When the H2O + SiF(OH)2(GeH3) reaction yielding SiF(OH)3 + GeH4 in water (undissociated solutes at 1 mol L⁻¹ in pure water, no explicit solvent molecules) is calculated with ωB97M-V/SMD//B3LYP-D4 (remark: checked against only a few measurements), the Gibbs free energy of reaction at 25 °C is -109.7 kJ mol⁻¹ and the electronic energy of reaction is -92.9 kJ mol⁻¹.
When the H2O2 + SiF(OH)2(GeH3) reaction yielding H2O + SiF(OH)2(OGeH3) in water (undissociated solutes at 1 mol L⁻¹ in pure water, no explicit solvent molecules) is calculated with LC-ωPBE-D3(BJ)/SMD//B3LYP-D4 (remark: checked against only a few measurements), the Gibbs free energy of reaction at 25 °C is -464.6 kJ mol⁻¹.